First-principles data

silver aluminum selenide (AgAlSe2) in P-4m2 by PET-OMat-S+D3(BJ) (machine-learned potential) → bulk modulus 60 GPa
ordered Mo0.25W0.75 in Fm-3m by r²SCAN → bulk modulus 309 GPa
ordered Zn0.5Cd0.5Se2 in P21/c by GGA-PBEsol → bulk modulus 64 GPa
SrTaNiAs2 in F222 by GGA-PBEsol → bulk modulus 80 GPa
Ga4Rh5Fe in P4/mmm by GGA-PBEsol → bulk modulus 215 GPa
Au3Al2 in Pnma by PET-OMat-S (machine-learned potential) → bulk modulus 97 GPa
Sn2NiPd9 in P4/mmm by PET-OMat-S (machine-learned potential) (remark: not the ground state) → bulk modulus 151 GPa
Ta4Nb3N7 in P-6m2 by GGA-PBEsol → bulk modulus 352 GPa
K2SrCdBi2 in P-4m2 by r²SCAN → bulk modulus 19 GPa
CaSrNaKBr6 in R3 by r²SCAN → bulk modulus 21 GPa
PdAu2Sn2 in C2/c by PET-OMat-S (machine-learned potential) → bulk modulus 91 GPa
Hg3STe2 in Imm2 by GGA-PBEsol → bulk modulus 46 GPa
Hf3Co2Ge4 in C2/m by PET-OMat-S (machine-learned potential) → bulk modulus 142 GPa
Mo5W2C7 in P-6m2 by HSE12s → bulk modulus 414 GPa
ScPtPdIn in F-43m by GGA-PBEsol → bulk modulus 150 GPa
Al2LiNaSe4 in I-4 by GGA-PBEsol → bulk modulus 34 GPa
Zn2Pd2Ca in I4/mmm by GGA-PBEsol → bulk modulus 90 GPa
Ti2CoNi2Si4 in P3m1 by SevenNet-0 (machine-learned potential) → bulk modulus 151 GPa
Ni2Co3Rh in P3m1 by SevenNet-l3i5 (machine-learned potential) → bulk modulus 217 GPa
Mo8W3Nb in Cmmm by MACE-MPA-0 (machine-learned potential) → bulk modulus 320 GPa
PtNiSi4 in P4/mmm by GGA-PBEsol → bulk modulus 156 GPa
OsFeSrO6 in P312 by SevenNet-l3i5 (machine-learned potential) → bulk modulus 80 GPa
LiCsTeBr2Cl4 in C2 by GGA-PBEsol → bulk modulus 13 GPa
GaAg2Ca3 in P4/mmm by PET-OMAD-S (machine-learned potential) → bulk modulus 40 GPa